At the HSE12s+SOC level, PtSi2 (space group Fm-3m) shows a volume of 15.7 Å³ per atom.

At the PBEsol level, MgRh2 (space group Fd-3m) shows a density of states within about 0.2 eV of the Fermi level of 1.058 states/eV per atom, a shear modulus (Hill average) of 65.32 GPa, a Young's modulus (Hill average) of 173.6 GPa, an elastic constant C11 of 228.9 GPa, an elastic constant C12 of 138.5 GPa and an elastic constant C44 of 83.63 GPa.

At the MACE-MPA-0 (machine-learned potential) level, Au2AgCuIn2 (space group C2) shows a bulk modulus of 80 GPa.

According to r2SCAN, YIrNiP2 (space group I-4m2) has a formation energy of -0.99 eV per atom.

At the PBEsol level, GeTl2Se2O8 (space group R-3m) shows a theoretical band gap of 2.68 eV.

According to HSE06, Nb3Se2Te4 (space group P3m1) has a theoretical band gap of 0.00 eV.

According to PBEsol, Ba2MoO4 (space group I4/mmm) has a formation energy of -2.56 eV per atom.

At the PET-OMAD-S (machine-learned potential) level, AgCu2Pt (space group P-6m2) shows an elastic constant C44 of 40.65 GPa, a Poisson's ratio (Hill average) of 0.347, a longitudinal speed of sound in a polycrystal of 4.271 km/s, a transverse speed of sound in a polycrystal of 2.067 km/s and an elastic Debye temperature of 288.5 K.